Calculated properties

Calculations on Fe₄TlLiO₈ (#216) (temperature: 300, grain: 50) with Boltzmann equation in r2SCAN+U yield an average phonon linewidth-to-frequency ratio at 300 K from the Boltzmann transport equation with r2SCAN+U of 1.85 % and a proportion of κ_lat due to intermode phonon tunnelling at 300 K (Boltzmann transport, r²SCAN+U) of 6.66 %.
Calculations on ZrK₂Sb₂Se₆ (#12) with r2SCAN+rVV10 yield a density of 4.49 g/cm3 and a crystal binding energy relative to isolated atoms of 3.72 eV per atom.
Calculations on ScYSi₂O₄N₂ (#61) with HSE06 yield a calculated VBM–CBM gap of 4.6 eV.
With r2SCAN's bands fitted to HSE06's (with spin-orbit coupling), we obtain for SnAl₂ZnSb₄ (#121) (temperature: 600, bands: hse06, carriers: holes, doping: 19) a band gap used in the calculation (HSE06 with spin-orbit coupling) of 0.75 eV.